{"compound": "Zn3FeO4", "space_group": "Pmn21", "method": "r2SCAN+U", "B0 [GPa]": 145}
{"compound": "KLiTa4Te3", "space_group": "P4/mmm", "method": "r2SCAN", "B0 [GPa]": 36}
{"compound": "PtTh2N2", "space_group": "P-3m1", "method": "r2SCAN+D4", "B0 [GPa]": 131}
{"compound": "Ir3 Ru1 Sn8", "space_group": "Pm-3m, cubic", "method": "r2SCAN", "B0 [GPa]": 127}